Calculated properties

formula	symmetry	system	method	remark	result
the gas-phase ion-pair formation e⁻ + MoCl4(PMe3)2 → MoCl4(PMe3)⁻ + PMe3⁺ + e⁻	-	-	B2GP-PLYP-D3(BJ)//ωB97X-D3(BJ)	not checked against measurements	thermochemical threshold at 0 K 6.62 eV
isolated neutral Ne–Zn atom pair	-	in the lowest electronic state located	scalar-relativistic r2SCAN	-	highest occupied molecular orbital energy at a separation of 2.8 Å -6.09 eV; highest occupied molecular orbital energy at a separation of 3 Å -6.14 eV
Zr in place of Ga at the 180° domain wall on (21-30) in wurtzite GaN	-	an IDB* with a kink every 2½ cells, whose step moves those kinks, charge +1, one defect per 87 Å² of wall	PBEsol on r2SCAN+rVV10 geometries	not checked against measurements; uncorrected for its images' field, which can attract the wall	binding energy between defect and domain wall, Eb > 0 for attraction 0.151 eV; absolute domain-to-domain energy difference of the defect 0.000 eV
monoclinic hafnium oxide	P2_1/c	Ti–vacancy defect pair (Ti_{Hf}–v_{O}), charge -2, spin 1, on the O site with 4 Hf at a mean 2.20 Å, about C1 symmetry, nucleus: O with 2 Hf at 1.98 to 2.04 Å and 1 Ti at 2.17 Å, 2.17 Å from the atom with the most spin	HSE06	-	smallest-magnitude principal value of the ¹⁷O hyperfine tensor 1.28 MHz; ¹⁷O principal hyperfine coupling constant (middle by magnitude) 2.98 MHz; oxygen-17 hyperfine interaction tensor eigenvalue farthest from zero 3.49 MHz; A_iso^core(¹⁷O) 0.12 MHz
RP Ba3Sn2O7	-	cell and ions fully relaxed at 0 GPa, I4/mmm, Ruddlesden-Popper prototype axes ordered a ≤ b	PBEsol	the same calculation in r2SCAN+rVV10 missed its lab check	frequency of the soft mode polarized along a 119 cm^-1; soft-mode frequency along the b axis 119 cm^-1; soft-mode wavenumber along c 144 cm^-1; relative weight of the soft mode in the phonon part of the permittivity (E ∥ a) 0.23; relative weight of the soft mode in the phonon part of the permittivity (E ∥ b) 0.23; soft-mode fraction of the ionic dielectric constant along c 0.40
cubic palladium (Pd)	Fm-3m	under (111)[1-10] shear, all other stress components relaxed	r2SCAN	a lower, probably false magnetic state was set aside	min. Pd-Pd distance at max. stress (neighbors defined at zero strain) 2.69 Å; maximum Pd-Pd distance at maximum stress among pairs that are neighbors at zero strain 3.01 Å
reaction AsH(OH)(g) + e⁻ → As(OH)⁺(g) + H⁻(g) + e⁻	-	-	B2GP-PLYP-D3(BJ)//ωB97X-D3(BJ)	not checked against measurements	thermochemical threshold at 0 K 10.59 eV
hexagonal niobium disilicide (NbSi2)	P6_222	freestanding 0.66-nm-thick (0001)-oriented thin film, 3 atomic layers thick, [10-10] transport direction, T = 300 K	r2SCAN	not checked against measurements	width-normalised Sharvin conductance GSh/W 4.78 G₀/nm; ballistic conductance per unit area 0.562 ×10¹⁵ S/m²; area-normalized ballistic conductance relative to bulk 1.63; conductivity relative to bulk at the same constant relaxation time 1.36
gas-phase ion-pair formation e⁻ + InMe2F → InMeF⁺ + CH3⁻ + e⁻	-	-	r2SCAN-D4//ωB97X-D3(BJ)	not checked against measurements	thermochemical threshold at 0 K 9.76 eV
Si(100)-(2×1), with one H on each dimer atom	-	surface Si atom (bonded to H and 3 Si; 1.3 Å below the adsorbate-free surface's top heavy atom) beside reacted NF3 (split into FN (on Si) and 2 × F (on Si)), coverage 0.85 per nm²	PBEsol ΔSCF on r2SCAN+rVV10 geometries	other products may be lower	Si 2p3/2 core-electron binding energy (CEBE) from the adsorbate-free substrate's vacuum level on a scale anchored to one measured line 103.77 eV; binding energy offset of the silicon 2p3/2 photoemission peak from the substrate's own peak -0.22 eV
low-density a-InGaZnO4 (ρ = 4.75 g/cm³)	-	24 Zn atoms, undefected host, quenched structure no. 4	r2SCAN	not checked against measurements; a learned potential made the glass	mean Zn 1s core-level binding-energy shift in the initial-state approximation for the 22 sites bonded to 4 O, with respect to the mean of all Zn sites -0.04 eV
In/Ta co-doped tetragonal ZrO2 (P42/nmc) with 6.25% In and 6.25% Ta on the cation sites	-	0 GPa, Zr28In2Ta2O64 quasirandom supercell, single configuration	HSE06	the same calculation in r2SCAN+rVV10 missed its lab check	orientationally averaged static dielectric constant, clamped cell 64.6; lowest principal static κ at fixed strain 18.2; ε2^S (static, ε1^S ≤ ε2^S ≤ ε3^S, principal values) 85.6; maximum principal value of the clamped static dielectric tensor (constant strain) 90.1
two-step Ru(C6H6)(1,3-CHD) → N2O dosing sequence for thermal atomic layer deposition of Ru on the (0001) face of Ru	-	doses: 10 Pa for 2 s then 100 Pa for 10 s, with 5 s purges, chd: 1,3-cyclohexadiene	a mean-field microkinetic model on optB88-vdW//rev-vdW-DF2 (worse than guessing on published processes)	this model missed its lab check; the model has no sink for the precursor's carbon, so any that stays limits growth; no sign that the precursor is stable	ALD process window, max. temperature (50–400 °C scanned) 400 °C
adsorbed CH3NCCH2 on the Si-terminated (011) facet of IrSi (axes chosen so that b < a < c)	-	-	detailed balance with unit sticking on optB88-vdW//rev-vdW-DF2	the same calculation in rev-vdW-DF2 missed its lab check on binding energies	log10 of the thermal desorption rate constant k_des in s⁻¹ at 200 °C -6.6; log10 of the thermal desorption rate constant k_des in s⁻¹ at 300 °C -2.2; log10 of the thermal desorption rate constant k_des in s⁻¹ at 400 °C 0.9
4H-silicon carbide	P6_3mc	Au interstitial (Au_{i}), spin state with total moment 0 μB for defect charge +1 and 1 μB for defect charge 0, metastable form of the defect at charge +1	DD-r2SCAN	one charge is never the lowest (negative U); such barriers missed their lab check, and real ones can be far lower	Marcus barrier for electron capture in charge state +1 0.17 eV; classical activation energy for hole capture at charge 0, from the CC diagram 1.85 eV; Marcus barrier for hole capture in charge state 0 0.58 eV
bare TiN(100)	-	reaction [C4H7O]* + Mo(NtBu)2(NMe2)2 → NMe2* + [C4H7O]Mo(NtBu)2(NMe2)* (Mo(NtBu)2(NMe2)2 = bis(tert-butylimido)bis(dimethylamido)molybdenum) at a full inhibitor layer of butanal (bound by butanal → C4H7O* + ½ H2; 5.6 per nm²), 1.78 nm² cell	optB88-vdW//r2SCAN+rVV10	not checked against measurements; from a constrained structure, not a true saddle; its electronic state is in doubt	surface reaction barrier starting from the adsorbed state 6.13 eV
gas-phase reaction Si2H6 + NH3 → SiH2(SiH3)(NH2) + H2	-	-	ωB97M(2)//PBE0-D3(BJ)	-	enthalpy change of the reaction at 298 K -25.2 kJ/mol
clean Mo(110) surface	-	O atom (in CO; bonded to C, and to 2 Mo of the surface) of the adsorbed product of the step Ru(dmbd)(CO)3 → Ru(dmbd)(CO)2* + CO* (dmbd = 2,3-dimethylbutadiene), coverage = 0.89/nm2	PBEsol ΔSCF on r2SCAN+rVV10 geometries	not checked against measurements; the product may have lower forms	ΔBE(O 1s) vs. O bonded to C in Ru(dmbd)(CO)3(g) (adsorbate-free surface work function added) -2.65 eV
gaseous Bi(NMe2)2⁺	-	singlet, cation of: bis(dimethylamido)bismuth	ωB97X-D3(BJ)	-	zero-point energy 4.508 eV
[WO2Cl(OH)2(H2O)]⁻ dissolved in water	-	distorted octahedron, spin multiplicity 1	ωB97M-V/SMD//B3LYP-D4 with no outer waters	-	W charge in Knizia's intrinsic atomic orbital scheme 1.99 e; IAO atomic charge of the chlorine ligand -0.70 e; average IAO charge per oxo ligand -0.74 e; net IAO charge on the coordinated water molecule 0.10 e; mean IAO partial charge on the OH ligands -0.46 e; IAO partial charge of the most positively charged hydrogen atom 0.427 e
Ta(110) under 1.5% of biaxial compression	-	-	r2SCAN+rVV10	-	work function φ 5.1 eV
InAl7N8	Cm	Si on Al's site, an ordered alloy, on the 4b site with 4 N neighbours at a mean 1.89 Å, with the pure elements as reservoirs	HSE06	not checked against measurements	ΔHf (EF = E_VBM + Eg/2) 0.26 eV; favored charge state for the Fermi level at the gap center 1 e; formation energy at the VBM for charge state +1 -2.01 eV
wurtzite Al0.75Sc0.25N with Si on 6.25% of the cation sites and compensating vacancies on 2.08% of the cation sites	-	stress-free, one quasi-random Al32Sc12Si3N48 cell, lowest unconstrained path found for polarization reversal in 48 formula units	HSE06 on r2SCAN+rVV10 geometries	-	calculated band gap Eg (at the transition state) 4.0 eV
splitting of the Ge-Ge bond by NH3 under aqueous conditions in the GeH2(GeH3)-GeH3 cluster representing germanium	-	extra explicit H2O: 3, etchant: 1 mol/L, pathway: direct, no adduct	ωB97M-V/C-PCM//B3LYP-D4	this method missed its lab check; ωB97M-V's barriers for Ge and SiGe are far above those from measured etch rates	Δ‡G at 25 °C (greatest increase from the reactants or any preceding local minimum) 163.5 kJ/mol; common logarithm of the transition-state theory (TST) rate per bond per second in 1 molar etchant at 25 °C -15.8
a single W adatom on W(110) with Ti in a quarter of its top layer	-	-	r2SCAN+rVV10	this method missed its lab check on metal adatoms; the added element's arrangement is assumed	Ead, free-atom reference (negative for exothermic adsorption) -6.904 eV
Mg-Zr co-doped wurtzite AlN with 8.33% Mg and 8.33% Zr on the cation sites	-	zero stress, one Al40Mg4Zr4N48 special quasirandom structure (SQS), single-domain	HSE06	not checked against measurements	elastic modulus C11 354 GPa; elastic modulus C12 142 GPa; elastic modulus C13 117 GPa; elastic modulus C33 300 GPa; elastic modulus C44 109 GPa
HfO2 in the polar orthorhombic Pca2_1 structure with Gd replacing 12.5% and Si replacing 6.25% of the cations, charge-balanced by vacancies on 3.12% of the O sites	-	mechanically free, single Hf26Gd4Si2O62 SQS, monodomain, long axis as 1, polarization as 3, sign of P taken from the fluorite reference	LDA	not checked against measurements; the polar phase is strongly distorted	elastic modulus C11 272 GPa; elastic modulus C22 357 GPa; elastic modulus C33 339 GPa; elastic modulus C23 112 GPa; elastic modulus C13 86 GPa; elastic modulus C12 103 GPa
bare zinc-blende ZnS(110)	-	-	r2SCAN ΔSCF on r2SCAN+rVV10 geometries	its lab check passed, but had no case like this	interior S 2p3/2 XPS peak position (ca. 4 Å deep) on a vacuum-referenced binding-energy scale calibrated with one measured line 167.08 eV
aqueous [Mn(NH3)3(OH)(H2O)]⁺	-	trigonal bipyramidal, sextet	B3LYP-D4/C-PCM with 12 explicit outer waters	-	dav(Mn–N_ammine) 2.229 Å; mean Mn–OH bond distance 2.052 Å; mean Mn–O(H2O) bond length 2.299 Å; number of solute–H···OH₂ hydrogen bonds to the outer waters 6; no. of H-bonds accepted from outer H₂O 3
aqueous cleavage of the Sn-O bond of Sn(OH)3-OZn(OH)(H2O)2 (a cluster model of an oxide of In, Ga, Zn or Sn, such as IGZO or ITO) by HF2⁻	-	3 additional explicit water molecules, 1 M etchant, pathway in which the metal first binds the incoming group	PBE0-D3(BJ)/SMD//B3LYP-D4	this method missed its lab check; in ωB97M-V/SMD it lies below a neighboring minimum, so is no barrier from that side; includes the metal's uptake of water; the metal may hold too few waters; forms with a further bridge, which can be much lower, were left out	relative Gibbs energy of TS2 (hydrogen transfer, 25 °C, separated reactants as zero) -76.4 kJ/mol
an O dangling bond (backed by one Hf) near the interface of amorphous HfO2 on monolayer MoS2	-	2.0 Å into the amorphous HfO2 from interface 1	HSE06+D3(BJ)	one site in one model; shallow levels aren't counted	stable charge state with the Fermi level at the VBM of monolayer MoS2 1 e; thermodynamically stable charge state q at EF = Ec of monolayer MoS2 -1 e
α-titanium	P6_3/mmc	Au–vacancy defect pair (Au_{Ti}–v_{Ti}), in the most stable geometry along its diffusion pathway	RPBE	a rival form or path lies close; the same calculation in PBEsol missed its lab check	minimum principal component of the elastic dipole tensor (positive = expansive) -6.7 eV; intermediate eigenvalue of the elastic dipole tensor (positive for lattice expansion) -5.5 eV; maximum eigenvalue of the elastic dipole tensor Pij (positive = expansive) -3.6 eV